Calculated properties

Calculations on the reaction [C5HF6O2]* + MoCl5 → Cl* + [C5HF6O2]MoCl4 at a full inhibitor layer of hexafluoroacetylacetone (enol) (bound by Hhfac + NH2* → C5HO2F6* + NH3; 1.7 per nm²), less one molecule per cell, on a-Si₃N₄ surface bearing 4.3 NH₂ groups and 4.3 NH groups per nm² (supercell area of 1.16 nm²) with r2SCAN+rVV10 (remark: not checked against measurements; its edge-sharing tetrahedra may be unusually reactive; one patch of a glass that a learned potential made; other bonds change too; the slab has a lower form) yield a ΔE_rxn (separated reactants → adsorbed products) of -1.25 eV and an overall reaction energy, separated reactants to separated products of -0.23 eV.
With CCSD(T)//ωB97X-D3(BJ), we obtain for the gas-phase dissociative ionization e⁻ + AlMe2(CF3) → AlMe2 + CF3⁺ + 2 e⁻ (remark: not checked against measurements) a 0 K thermochemical threshold energy of 12.63 eV.